[HSE06] orthorhombic Li₂SiS₃ in Cmc2₁, at 4 gigapascals: mean atomic volume = 17.9 Å³/atom
[SCAN+rVV10] tetragonal Mg₄HgS₅ in I-4m2: effective mass of electrons = 0.31 m_e